At the r2SCAN level, an O atom (bonded to 1 In, 1 Ga and 2 Zn; 3.74 Å from the defect) at interstitial H (charge -1; as H on metal; nearest metals Zn at 1.7 Å, Ga at 1.8 Å, Zn at 2.2 Å, Ga at 2.9 Å and Ga at 3.1 Å) in a-InGaZnO₄ (low density, 5.53 g/cc) (remark: not checked against measurements; a learned potential made the glass; usually not the lowest form at this charge; without the cell's charged background, about 0.2 eV higher per unit of positive charge; with the core hole its sign may differ) shows a ΔEB(O 1s, initial state) with respect to the pristine-film O average of 0.00 eV and an O 1s binding energy shift without final-state effects, relative to the same atom in the absence of the defect of -0.15 eV. At the r2SCAN level, an O atom (bonded to 1 In, 1 Ga and 1 Zn; 2.93 Å from the defect) at interstitial H (charge -1; as a hydroxyl; nearest metals Zn at 2.1 Å, Zn at 2.3 Å, Ga at 2.3 Å, In at 2.7 Å and In at 3.0 Å) in a-In–Ga–Zn–O with cation ratio In:Ga:Zn = 2:1:1 (remark: not checked against measurements; a learned potential made the glass; it may ionize in a larger cell; metals trap two of the electrons, and in HSE06 such forms are almost never as stable as charge +1; without the cell's charged background, about 0.2 eV higher per unit of positive charge; with the core hole its sign may differ) shows a ΔEB(O 1s, initial state) with respect to the pristine-film O average of -0.30 eV and an O 1s binding energy shift without final-state effects, relative to the same atom in the absence of the defect of 0.17 eV.